compound; space group; case; functional; remark; result
K4NaCl5; C2/m; +2% biaxial strain in the (001) plane, other dimensions held; HSE06@PBE; -; computed minimum direct band gap 6.141 eV
ScYBiAlO₆; R3; -; SevenNet-l3i5 (machine-learned potential); without LO-TO splitting; maximum zone-center phonon frequency (no LO-TO splitting) 635 cm⁻¹
Cr₃Ru₃AsP₂; Amm2; -; DFT (PBE); -; magnetization M 0.00 μ_B/atom
HfSnSi₂O₈; Pm; +1% biaxial strain in the (001) plane; HSE06@PBE; -; computed energy gap 4.26 eV